Calculated properties

At the PBE level, Pb₂ZrTiO₆ (PZT 50/50) (space group I4mm) (ε_[001] = +1.5%, uniaxial) (remark: doubtful) shows an electron effective mass of 0.95 m₀.
At the vdW-DF-cx level, ZnSnO₂ (space group P4mm) shows an electron effective mass of 0.50 m₀.